Calculated properties

a Mo2P2O(0001) slab [R-3m] (slab thickness = 6.2 Å) was studied in LDA, where its average distance from each atom to its closest neighbor equals 2.034 Å, its vertical distance between the film's topmost and bottommost nuclei equals 4.637 Å and its min. internuclear distance equals 1.808 Å. Within PBEsol, a Fe4Co(001) slab [C2/c] (slab thickness = 4.4 Å) (remark: doubtful) is found to have an average distance from each atom to its closest neighbor of 2.275 Å, a vertical distance between the film's topmost and bottommost nuclei of 3.604 Å and a min. internuclear distance of 2.240 Å. a BaMgGe(100) slab [P4/nmm] (slab thickness = 6.9 Å) was studied in PBEsol, where its average distance from each atom to its closest neighbor equals 2.938 Å, its vertical distance between the film's topmost and bottommost nuclei equals 4.808 Å and its min. internuclear distance equals 2.648 Å. An ultrathin sheet of HfZrSe4 [P2_1/m] (2L) was studied in PBE+D3(BJ), where its average distance from each atom to its closest neighbor equals 2.674 Å, its vertical distance between the top and bottom atoms equals 9.262 Å and its average layer spacing d_avg equals 6.074 Å.